Computed values

We ran DFT-HSE06 on LaSc3N4 (Cmmm) and found that its calculated largest gap near E$_{F}$ is 0.783 eV and its calculated energy of the lowest unoccupied state relative to the highest occupied state is 0.783 eV.
We ran DFT-r2SCAN on the neutral zirconium vacancy ($\mathrm{V_{Zr}}$) in a sheet of ZrHfS$_{3}$Te (36-site supercell) and found that its calculated largest gap near E$_{F}$ is 0.646 eV and its calculated energy of the lowest unoccupied state relative to the highest occupied state is 0.646 eV.
When Ga3AlSb2As2 (P-4m2) is calculated with DFT-PBEsol, the calculated largest gap near E$_{F}$ is 0.355 eV and the calculated energy of the lowest unoccupied state relative to the highest occupied state is 0.355 eV.
We ran HSEsol on ordered Ge$_{1.5}$Si$_{1.5}$N$_{4}$ (P-6, #174) and found that its calculated largest gap near E$_{F}$ is 4.393 eV and its calculated energy of the lowest unoccupied state relative to the highest occupied state is 4.393 eV.
We ran PBE0@PBE on ordered Si$_{0.5}$Ge$_{0.5}$O$_{2}$ (Cmmm, #65) and found that its calculated largest gap near E$_{F}$ is 5.402 eV and its calculated energy of the lowest unoccupied state relative to the highest occupied state is 5.402 eV.
When Sc$_{2}$O$_{2}$Se (I4/mmm, #139) is calculated with WC, the calculated largest gap near E$_{F}$ is 1.206 eV and the calculated energy of the lowest unoccupied state relative to the highest occupied state is 1.206 eV.
When the neutral tellurium vacancy ($\mathrm{V_{Te}}$) (site 4 of 4) in a sheet of BiSbSeTe$_{2}$ (20-site supercell) is calculated with PBEsol+D3(BJ), the calculated largest gap near E$_{F}$ is 0.314 eV and the calculated energy of the lowest unoccupied state relative to the highest occupied state is 0.314 eV.
When neutral phosphorus on the arsenic site ($\mathrm{P_{As}}$) in Al$_{6}$P$_{5}$As (P-4m2, #115) (48-site supercell) is calculated with DFT-PBEsol, the calculated largest gap near E$_{F}$ is 1.321 eV and the calculated energy of the lowest unoccupied state relative to the highest occupied state is 1.321 eV.
We ran DFT-PBEsol on lead substituting for aluminum ($\mathrm{Pb_{Al}}$) (site 2 of 2) in ordered Sc$_{0.5}$Al$_{0.5}$N (C2/m, #12) (1/6 substitution) and found that its calculated largest gap near E$_{F}$ is 0.723 eV and its calculated energy of the lowest unoccupied state relative to the highest occupied state is 0.000 eV.
Measurements on undoped MgTe (β, wurtzite, P63mc) find a band gap of 3.49 eV (direct). We ran DFT (LDA) on the neutral tellurium vacancy ($\mathrm{V_{Te}}$) in wurtzite MgTe (36-site supercell) and found that its calculated largest gap near E$_{F}$ is 1.519 eV and its calculated energy of the lowest unoccupied state relative to the highest occupied state is 1.519 eV.
When BaZnAsF (P4/nmm) is calculated with DFT-r2SCAN, the calculated largest gap near E$_{F}$ is 0.591 eV and the calculated energy of the lowest unoccupied state relative to the highest occupied state is 0.591 eV.
We ran B3LYP on InAlAsBi (P3m1, #156) and found that its calculated largest gap near E$_{F}$ is 0.733 eV and its calculated energy of the lowest unoccupied state relative to the highest occupied state is 0.733 eV.